Calculated properties

FeH₄Tm [Cmcm]
functional: r²SCAN
volume per atom: 7.8 Å³/atom